RPBE//rev-vdW-DF2 gives the reaction MoO(PhEt)* → Mo(PhEt)* + O* on Mo(111) (PhEt: ethylbenzene) a forward barrier Ea,fwd, referenced to the adsorbed reactant of 0.57 eV.